DFT results

compound  symmetry  functional  remark  mixing enthalpy with respect to I$\bar{4}$2m MgZnHg$_{2}$Te$_{4}$ and I$\bar{4}$2m MgZnSn$_{2}$Te$_{4}$ [meV per atom]
Mg$_{2}$Zn$_{2}$Sn$_{3}$HgTe$_{8}$  C2, no. 5  DFT-HSE06  doubtful: it includes the strain energy of another functional's geometry  9.735